Pd_5 cluster on Ru(0001) with a 1/4 ML (2×2) O overlayer in hcp hollow sites, minimum-energy piled-up or vertical arrangement by r2SCAN+rVV10 (remark: the slab's magnetism may be an artefact) -> smallest Pd-Pd separation within the cluster 2.58 Å, nearest-neighbour distance to surface Ru 2.57 Å, Σq_Bader over the cluster atoms -0.22 e, total Hirshfeld spin moment of the cluster 0.0 Bohr magnetons, binding energy of the cluster to the surface, relative to the free cluster in the same frozen geometry (positive if bound) 9.94 eV
a 6-atom Pd cluster on Cu(100), lowest heaped or upright form by r2SCAN+rVV10 -> smallest Pd-Pd separation within the cluster 2.62 Å, nearest-neighbour distance to surface Cu 2.46 Å, Σq_Bader over the cluster atoms -1.06 e, total Hirshfeld spin moment of the cluster 0.0 Bohr magnetons, binding energy of the cluster to the surface, relative to the free cluster in the same frozen geometry (positive if bound) 13.67 eV